| formula | symmetry | method | remark | result |
|---|---|---|---|---|
| Im-3m Na(110) on P63/mmc Tb(10-10) | - | r2SCAN+rVV10 | - | work of separation (WoS) 0.920 J/m^2; shortest interatomic distance across the interface 3.44 Å; contact potential difference (CPD) -0.491 eV |
| junction between In0.125Ga0.875As and Al0.0625Ga0.9375As0.625Sb0.375 on a (001) GaAs substrate | - | HSE06 + spin-orbit coupling | - | CBO (Al0.0625Ga0.9375As0.625Sb0.375 − In0.125Ga0.875As) 0.300 eV; VBO (In0.125Ga0.875As − Al0.0625Ga0.9375As0.625Sb0.375) -0.460 eV; calculated energy gap of In0.125Ga0.875As 1.09 eV; calculated energy gap of Al0.0625Ga0.9375As0.625Sb0.375 0.930 eV |
| P-4m2 CdZnTe2(001) [zincblende (100)] on Fd-3m Si(100), fit 2 | - | r2SCAN+rVV10 | - | shortest interatomic distance across the interface 2.32 Å; interface dipole (ID) -0.625 eV |
| Ge/GaAs0.0625P0.8125Sb0.125 on GaAs(110) | - | HSE06 + spin-orbit coupling | - | VBO (Ge − GaAs0.0625P0.8125Sb0.125) 0.640 eV; calculated energy gap of Ge 0.711 eV; calculated energy gap of GaAs0.0625P0.8125Sb0.125 1.58 eV |
| HfSe2 monolayer contacted by NiTe2 | - | r2SCAN+rVV10 | - | unrelaxed work of separation W_sep 0.296 J/m^2; interfacial spacing 3.34 Å; work function Φ of the contact 4.65 eV; VL shift on addition of the two-dimensional layer 0.351 eV |
| KCl(110) on top of CuGaS2(110) | - | r2SCAN+rVV10 | - | work of separation (WoS) 0.380 J/m^2; shortest interatomic distance across the interface 2.40 Å; interface dipole (ID) -2.08 eV |
| GaS(0001)/BeSe(111)A | - | r2SCAN+rVV10 with HSE06 band edges | - | VBO (GaS − BeSe) -1.36 eV; CBO (GaS − BeSe) -2.42 eV |
| BaCa2O3 | P-3m1 | DD-r2SCANH with spin-orbit coupling | - | energy by which the lowest direct gap exceeds the band gap with the DD-r2SCANH functional 0.21 eV |
| Nb3Si2(100) on top of Cu(111) | - | r2SCAN+rVV10 | - | work of separation (WoS) 3.37 J/m^2; shortest interatomic distance across the interface 2.26 Å; contact potential difference (CPD) -0.600 eV |
| PtSe2 monolayer contacted by Mg(0001) | - | r2SCAN+rVV10 | the sheet didn't stay whole | unrelaxed work of separation W_sep 1.38 J/m^2; interfacial spacing 2.23 Å; work function Φ of the contact 3.74 eV; VL shift on addition of the two-dimensional layer 1.26 eV |
| I4/mmm In(101) on Pnma LaScO3(001) | - | r2SCAN+rVV10 | this method failed a lab check: work of separation | work of separation (WoS) 0.747 J/m^2 |
| Al(111) on top of Mg2GeO4(111), lattice match 2 | - | r2SCAN+rVV10 | this method failed a lab check: work of separation | work of separation (WoS) 2.70 J/m^2 |